pristine RuAl (110) facet, Cl atom (in Cl4Ta; bonded to Ta, and to 2 Ru of the surface) of reacted TaCl5 (split into Cl4Ta (on Al and Ru) and Cl (on Al and Ru)), at a coverage of 1.00/nm² by r2SCAN+rVV10 (remark: other products may be lower) → interatomic distance between bonded Cl and Ta atoms 2.65 Å, shortest Cl–Ru_surf bond distance 2.50 Å, Cl-Ru bond length to surface (max) 2.65 Å, Δz above the uppermost heavy atom of the adsorbate-free surface 2.3 Å
clean Mo(110) compared with amorphous TiO₂ with an OH density of 4.1 nm⁻², initial uptake of Mo(CO)6 with no inhibitor, gas-phase precursor at a pressure of 10 Pa by transition-state theory on r2SCAN+rVV10 (no better than guessing on published processes) (remark: this method missed its lab check on sticking probabilities; first steps on ideal surfaces, not a film's selectivity; one patch of a glass that a learned potential made; this approach missed its lab check on selectivity; uptake on Mo(110) may be too high) → log10[uptake rate on Mo(110) / uptake rate on TiO₂] at 150 °C 11.9, log10[uptake rate on Mo(110) / uptake rate on TiO₂] at 250 °C 10.5, log10[uptake rate on Mo(110) / uptake rate on TiO₂] at 350 °C 9.4
the aqueous cleavage of the Si-Si bond of Si(OSiH3)3-SiH3 (a cluster model of silicon under its native oxide) by water, 3 further explicit waters, in pure water, associative path by r2SCAN-D4/SMD//B3LYP-D4 (remark: this method missed its lab check; in ωB97M-V/SMD it lies below a neighboring minimum, so is no barrier from that side) → ΔG‡ of TS4 measured from the separated reactants at 25 °C (step with 2 H transfers) 64.1 kJ mol⁻¹
S⁻ formation from gaseous S(OH) by electron attachment with loss of neutral OH by r2SCAN-D4//ωB97X-D3(BJ) (remark: not checked against measurements) → thermochemical reaction threshold ΔE(0 K) 1.18 eV
Mo₅Si₃(1 0 1) surface (I4/mcm), outer planes as cut: Si/Mo/Mo/Si at depths of 0.0/0.4/1.1/1.5 Å, axes: 9.7 × 9.7 × 4.9 Å by r2SCAN+rVV10//rev-vdW-DF2 (remark: not checked against measurements) → surface formation energy (at mid-range chemical potentials) 2.83 J m-2
Si, Re in an interstitial position (Reᵢ), lowest formation energy configuration for each q by DD-r2SCAN → relaxation volume of the defect with charge 0 0.1 Å3, dE_f/dε for biaxial strain in the (001) plane, tension positive, q = 0 -1 meV/%, dE_f/dε (uniaxial stress ∥ [110], tensile ε > 0, q = 0) 0 meV/%
amorphous SiO₂ (densified), one HCl molecule, at the transition state in the bottleneck of one simulation cell, within a ring of 7 Si and 7 O, centered 1.89 Å from the nearest atom of the unperturbed glass, shortest contact H···O 1.53 Å by r2SCAN+rVV10 (remark: the glass is a bond-switching model; for the intact gas, which may also react with the glass) → total Bader charge of the molecule -0.04 e, bond distance within the molecule 1.308 Å, max. glass-atom displacement 0.74 Å, strain energy of the glass network 1.43 eV
clean amorphous InGaZnO₄ surface, F atom (in CF; bonded to C) of reacted CF2 (split into CF (on Ga and O) and F (on Ga and Zn)), at a coverage of 0.86/nm² by r2SCAN ΔSCF on r2SCAN+rVV10 geometries (remark: not checked against measurements; one small patch, and a learned potential made the glass; other products may be lower; less sure, as electrons probably drifted into a level that the hole pulls down) → chemical shift ΔEb of the fluorine 1s binding energy relative to fluorine bonded to carbon in CF₂ vapour -1.44 eV, final-state component ΔE_final of the F 1s shift from F bonded to C in CF₂ gas -1.87 eV
Si-doped Pbcn HfO₂ (6.25 cat.% Si), in-plane lattice fixed to the polar phase's (111) plane at +1% biaxial strain, most stable orientation of this phase, one Hf₃₀Si₂O₆₄ special quasirandom structure by r2SCAN+rVV10 → effective coordination number of Si 5.4, average bond distance of Si to its bonded neighbors 1.792 Å, effective coordination number of Hf 5.8, average bond distance of Hf to its bonded neighbors 2.086 Å, effective coordination number of O 2.8, average bond distance of O to its bonded neighbors 2.052 Å
gas-phase dissociation HfCpBr2 → HfCpBr + Br by ωB97M-V//ωB97X-D3(BJ) (remark: not checked against measurements; a ground state's spin is unsure; spin-contaminated) → bond dissociation energy at 0 K 4.44 eV
amorphous HfO₂ with 6.7 OH per 100 Å² of surface, tetrakis(dimethylamido)hafnium adsorbed on a full inhibitor layer of chlorotrimethylsilane (bound by SiMe3Cl + H* → SiC3H9* + HCl; 2.5 per nm²), 1.19 nm² periodic slab, gas held at 10 Pa by transition-state theory on r2SCAN+rVV10 (remark: not checked against measurements; one patch of a glass that a learned potential made; with estimated vibrations) → common logarithm of the fraction of sites occupied by the intact molecule at equilibrium at 250 °C, disregarding reactions -7.4
pair of neutral Ru and Lu atoms in vacuum, state: lowest found, energy reference: free atoms by scalar-relativistic Hartree-Fock (remark: not checked against measurements) → V(r = 0.8 Å) 600.6 eV, V(r = 0.9 Å) 352.8 eV, V(r = 1 Å) 210.1 eV, V(r = 1.1 Å) 127.2 eV, V(r = 1.2 Å) 77.77 eV, V(r = 1.3 Å) 47.69 eV